Task: estimate the r2SCAN meta-GGA result for a Zn atom (bonded to 4 O and 1 H; to 5 O without the defect; 1.85 Å from the defect) at an O vacancy holding one H (charge -1; as H on metal; the missing O was bonded to 1 Ga and 2 Zn; nearest metals Zn at 1.9 Å, Ga at 2.0 Å, Zn at 2.1 Å, Ga at 2.6 Å and Zn at 2.9 Å) in amorphous InGaZnO4 (remark: not checked against measurements; a learned potential made the glass; metals trap two of the electrons, and in HSE06 such forms are almost never as stable as charge +1; includes a lasting rearrangement of the glass; without the cell's charged background, about 0.2 eV higher per unit of positive charge; with the core hole its sign may differ).
Answer: initial-state Zn 1s core-level shift (CLS) from the mean Zn binding energy in the defect-free film 0.68 eV and ΔEB(Zn 1s, initial state) with respect to the same site in the defect-free cell 0.81 eV